HfCoCu (space group Cmcm) by r2SCAN → quadrupole coupling size (Co) 11.7 MHz, highest NQR line (Co) 2.39 MHz, field gradient Vzz (Cu) 4.69 ×10²¹ V/m², field gradient's asymmetry (Cu) 0.09, quadrupole coupling size (Cu) 24.9 MHz, highest NQR line (Cu) 12.5 MHz
Ni2Pt6Al (space group P42/mnm) by r2SCAN → quadrupole coupling size (Al) 3.66 MHz, highest NQR line (Al) 1.01 MHz
LaMg2P2 (space group P-3m1) by r2SCAN → quadrupole coupling size (Mg) 0.221 MHz, highest NQR line (Mg) 0.066 MHz, field gradient Vzz (P) -0.17 ×10²¹ V/m², field gradient's asymmetry (P) 0.00
TaVPdAu (space group P4mm) by r2SCAN → quadrupole coupling size (V) 2.11 MHz, highest NQR line (V) 0.452 MHz, field gradient Vzz (Pd) -7.43 ×10²¹ V/m², field gradient's asymmetry (Pd) 0.05, quadrupole coupling size (Pd) 119 MHz, highest NQR line (Pd) 35.6 MHz
GeAsP (space group C2) by r2SCAN+rVV10 → quadrupole coupling size (As) 98.9 MHz, highest NQR line (As) 57.1 MHz, field gradient Vzz (P) -7.14 ×10²¹ V/m², field gradient's asymmetry (P) 0.61
C14H13N3OS (space group P-1) by r2SCAN+rVV10 → quadrupole coupling size (S) 34.0 MHz, highest NQR line (S) 18.5 MHz
GaHfTe (space group P4/nmm) by r2SCAN → quadrupole coupling size (Hf) 171 MHz, highest NQR line (Hf) 36.5 MHz, field gradient Vzz (Te) 7.47 ×10²¹ V/m², field gradient's asymmetry (Te) 0.00
RbCuScSe3 (space group P21/m) by r2SCAN+rVV10 → quadrupole coupling size (Cu) 25.1 MHz, highest NQR line (Cu) 14.4 MHz, field gradient Vzz (Sc) 1.07 ×10²¹ V/m², field gradient's asymmetry (Sc) 0.70, quadrupole coupling size (Sc) 5.72 MHz, highest NQR line (Sc) 1.16 MHz